The Ni_Rh defect (13-fold site) in Mg₅Rh₆P (space group C2/m) (1 of 12 replaced) was studied in r2SCAN, where its substitution energy equals 0.63 eV.
Ca₈Mg₂Rh(001) surface (space group C2/m) (13.4 Å thin film) was studied in r2SCAN, where its density of states within about 0.2 eV of the Fermi level equals 0.898 states/eV per atom.
GaAl₃BAs₅(11-20) surface (space group R3m) (3.9 Å thin film) was studied in PBEsol, where its electron affinity equals 3.92 eV.
A neutral As-on-P antisite (site 2 of 2) in Ga7P2As5 (space group Cm) (28-atom cell) was studied in LDA, where its calculated widest gap near the Fermi level equals 0.707 eV and its calculated gap between filled and empty levels equals 0.707 eV.
ordered Mg₀.₇₅Zn₀.₂₅O (space group Cmmm) was studied in HSE06, where its calculated band gap equals 5.15 eV.
MgScRhPt(110) surface (space group F-43m) (4.5 Å thin film) was studied in MS-B86bl, where its work function equals 3.91 eV.
HfZrCTe (space group P6₃mc) was studied in PBEsol, where its density of states within about 0.4 eV of the Fermi level equals 0.255 states/eV per atom.
Within PBEsol, PtPd₄Bi (space group C2/m) is found to have a lowest optical phonon at the zone centre (negative if imaginary) of 63.77 cm⁻¹.
Within rev-vdW-DF2, a nanosheet of TaMoS₂Se₂ (space group P2/m) (3 layers thick) (remark: doubtful) is found to have a work function of 6.06 eV.
HfZrBiSb(11-20) surface (space group P-3m1) (8.2 Å thin film) was studied in HSE06 (remark: doubtful: it includes the strain energy of another functional's geometry), where its surface energy equals 1.06 J/m².
barium metaniobate(010) surface (space group C2/m) (7.8 Å thin film) was studied in r2SCAN, where its surface energy equals 0.71 J/m².
Within HISS+SOC, a sheet of SnPt2O6 (space group C2/m) (2 layers) is found to have an electron effective mass of 1.05 electron masses.
Within r2SCAN, Zr substituting for Ti in Ba2TiFeO6 (space group Fm-3m) (1 in 4) is found to have a density of states within about 0.4 eV of the Fermi level of 0.155 states/eV per atom, a spin polarisation near the Fermi level of 89.07 %, a net spin moment of the cell of 16 μB and a largest spin moment on one atom of 3.719 μB.
Mg2Cd5STe6 (space group Cm) was studied in HSE06, where its calculated widest gap near the Fermi level equals 1.820 eV and its calculated gap between filled and empty levels equals 1.820 eV.
Within PBEsol, the Ga_Cu defect in Pd₆AuCu₂Sn₃ (space group Pmmm) (25% Ga doping) is found to have a density of states within about 0.4 eV of the Fermi level of 0.427 states/eV per atom.
Within r2SCAN, the Ni_Co[0] defect in CoNi₅Si₆ (space group Pmm2) (relative to the pure elements, supercell of 48 atoms) is found to have a formation energy of -0.24 eV.